Calculated properties

LAK on r2SCAN geometries gives an O atom (bonded to 1 Ga and 2 Zn at 1.80 to 1.97 Å) in amorphous InGaZnO4 of low density (4.75 g/cm³) (defect-free, quenched sample 4) (remark: such values missed their lab check; a learned potential made the glass) a quadrupole coupling C_Q of ¹⁷O of 4.39 MHz.